Simulation summary

With HSE06+D3(BJ), we obtain for a substitutional Br impurity at the S site (site 1 of 3) in In$_2$Ga$_2$S$_3$Te (space group P3m1, no. 156) (substituted fraction x = 1/12) (remark: doubtful) a calculated widest DOS gap near the Fermi level E$_F$ of 0.809 eV. Calculations on Ag substituting for Mg in Ba2MgAl2As4 (space group P-1) (1 in 4) with HSE yield a calculated widest DOS gap near the Fermi level E$_F$ of 0.297 eV and a calculated E$_{LUMO}$ − E$_{HOMO}$ of 0.000 eV. With HSE, we obtain for a substitutional Rb impurity at the K site in potassium zinc oxide K$_2$ZnO$_2$ (space group Ibam, no. 72) (substituted fraction x = 1/12) a calculated widest DOS gap near the Fermi level E$_F$ of 3.603 eV and a calculated E$_{LUMO}$ − E$_{HOMO}$ of 3.603 eV. Calculations on As substituting for P in PNO (space group I212121) (1 in 12) with PBE0 (remark: doubtful: the cell isn't fully relaxed) yield a calculated widest DOS gap near the Fermi level E$_F$ of 6.717 eV and a calculated E$_{LUMO}$ − E$_{HOMO}$ of 6.717 eV. With DD-PBE0, we obtain for the titanium manganese oxide TiMnO$_4$ (space group P2$_1$/c, no. 14) a calculated widest DOS gap near the Fermi level E$_F$ of 1.516 eV, a calculated E$_{LUMO}$ − E$_{HOMO}$ of 1.516 eV and a largest atomic spin magnetic moment of 2.531 Bohr magnetons. Calculations on a neutral In-on-Ga antisite (site 1 of 2) in InGa3Al2N6 (space group P2) (24-atom cell) with PBEsol+D3(BJ) yield a calculated widest DOS gap near the Fermi level E$_F$ of 1.651 eV and a calculated E$_{LUMO}$ − E$_{HOMO}$ of 1.651 eV. Calculations on neutral Ar in an interstitial position in yttrium ruthenium iodide Y$_6$RuI$_{10}$ (space group P$\bar{1}$, no. 2) (34-site supercell) with r²SCAN yield a calculated widest DOS gap near the Fermi level E$_F$ of 1.433 eV and a calculated E$_{LUMO}$ − E$_{HOMO}$ of 0.272 eV. Calculations on MgCdZn2O4 (space group Amm2) with GGA-PBEsol yield a calculated widest DOS gap near the Fermi level E$_F$ of 0.662 eV and a calculated E$_{LUMO}$ − E$_{HOMO}$ of 0.662 eV.